DFT results

Q: What does r²SCAN give for the thallium manganese rhodium selenide TlMnRhSe₃ in #160?
A: The heat of formation is -0.6 eV atom⁻¹.

Q: What does r2SCAN+rVV10 give for beta-AuSe in #12?
A: The heat of formation is -0.1 eV atom⁻¹.
Experiment gives it a formation enthalpy of -7.9 kJ/mol (monoclinic, 298 K).

Q: What does r²SCAN give for LuNd₄Li₅Se₂S₈ in #1?
A: The heat of formation is -2.0 eV atom⁻¹.

Task: estimate the r2SCAN+rVV10 result for GaCsSe₂-mC16 in #15.
Answer: heat of formation -1.2 eV atom⁻¹

Q: What does r²SCAN give for the thorium iron phosphide ThFe₂P₂ in #139?
A: The heat of formation is -0.9 eV atom⁻¹.

Task: estimate the r2SCAN+U result for the strontium nickel fluoride SrNiF₆ in #166.
Answer: heat of formation -2.7 eV atom⁻¹

Task: estimate the r²SCAN result for the sodium nickel palladium phosphide Na₄NiPdP₄ in #12.
Answer: heat of formation -0.5 eV atom⁻¹

Task: estimate the r2SCAN+U+rVV10 result for MoScI₂Br₄ in #51.
Answer: heat of formation -1.2 eV atom⁻¹

Q: What does r2SCAN+rVV10 give for NaLi2ScBr6 in C2?
A: The heat of formation is -1.8 eV atom⁻¹.

Task: estimate the GGA-PBE result for the cadmium chromium fluoride CdCrF₆ in #148.
Answer: heat of formation -2.4 eV atom⁻¹

Q: What does GGA-PBE give for Li6Sc3Si5 in Immm?
A: The heat of formation is -0.4 eV atom⁻¹.

Task: estimate the GGA-PBE result for RbTeF7 in R3m.
Answer: heat of formation -2.1 eV atom⁻¹

Task: estimate the GGA-PBE result for the barium nickel manganese oxide BaNiMn₂O₆ in #63.
Answer: heat of formation -1.8 eV atom⁻¹

Q: What does r²SCAN give for Ba4CoO5 in Immm?
A: The heat of formation is -2.5 eV atom⁻¹.

Q: What does r2SCAN+rVV10 give for SnTlSbO₆ in #113?
A: The heat of formation is -1.5 eV atom⁻¹.

Q: What does r²SCAN give for the potassium molybdenum selenide KMoSe₂ in #65?
A: The heat of formation is -0.8 eV atom⁻¹.

Q: What does r2SCAN+D4 give for Si₂O₃Cl₂ in #148?
A: The heat of formation is -2.5 eV atom⁻¹.

Q: What does r²SCAN give for Zr2Mo3Al in P63/mmc?
A: The heat of formation is -0.3 eV atom⁻¹.

Q: What does r²SCAN give for the Y-Hf-Pt-In compound YHfPt₂In in #136?
A: The heat of formation is -1.1 eV atom⁻¹.

Q: What does GGA-PBE give for the niobium manganese silicide NbMnSi in #189?
A: The heat of formation is -0.6 eV atom⁻¹.

Task: estimate the r2SCAN+rVV10 result for TaWS in P4/nmm.
Answer: heat of formation -0.2 eV atom⁻¹

Task: estimate the r²SCAN result for Bi₂O₂S in #58.
Answer: heat of formation -1.0 eV atom⁻¹

Q: What does GGA-PBEsol give for the titanium oxide Ti₂O₃ in #71?
A: The heat of formation is -3.0 eV atom⁻¹.
As measured, Ti2O3 (R-3c) has a formation enthalpy of -1521.9 kJ/mol.

Task: estimate the r²SCAN result for Ra3Ac2O6 in P-3m1.
Answer: heat of formation -3.0 eV atom⁻¹